SrSbAsO6 (P312), (10-11) surface, ending in 2 O over Sb and, on the other side, ending in O over O and As | r²SCAN | mean E_surf: 0.86 J/m² | E − E_VBM of occupied surface states: 0.89 eV | mean tensile surface stress τ (in-plane average): 1.0 N/m
La-Ni-Rh compound LaNi4Rh (Cmmm, No. 65), (010) surface, Ni-terminated, with 2 Ni beneath and, on the other side, LaRh-terminated, with Ni beneath | r²SCAN | mean E_surf: 1.73 J/m² | mean tensile surface stress τ (in-plane average): 1.7 N/m
Ca2Ni12P7 (P-6), (11-20) surface, ending in P over Ni (out of NiP) and Ni and, on the other side, ending in P (out of NiP) over 2 Ni | r²SCAN | mean E_surf: 1.46 J/m² | mean tensile surface stress τ (in-plane average): 1.1 N/m
BaYCoMnO5 (100) (Pm, No. 6), BaYO2-terminated, with CoMnO3 beneath and, on the other side, CoMnO3-terminated, with BaYO2 beneath | r²SCAN | mean E_surf: 1.23 J/m² | mean tensile surface stress τ (in-plane average): 2.6 N/m
Hf-Ni-Al compound HfNiAl (P-62m, No. 189), (0001) surface, Ni2Al3-terminated, with Hf3Ni beneath and, on the other side, Hf3Ni-terminated, with Ni2Al3 beneath | r²SCAN | mean E_surf: 2.29 J/m² | mean tensile surface stress τ (in-plane average): 2.9 N/m
In3AsP2 (Cc), (101) surface, ending in In3AsP2 over In3AsP2 | r2SCAN+rVV10 | mean E_surf: 0.79 J/m² | mean tensile surface stress τ (in-plane average): 0.5 N/m
iron nitride FeN (F-43m, No. 216), (331) surface, terminated by a half-occupied layer of Fe, with a half-occupied layer of N and Fe beneath and, on the other side, terminated by a half-occupied layer of N, with a half-occupied layer of Fe and N beneath | r²SCAN | mean E_surf: 1.76 J/m² | mean tensile surface stress τ (in-plane average): 0.7 N/m
L21 Co2MnAl (100), terminated by 2 Co, with MnAl beneath and, on the other side, MnAl-terminated, with 2 Co beneath | r²SCAN | mean E_surf: 2.27 J/m² | mean tensile surface stress τ (in-plane average): 2.6 N/m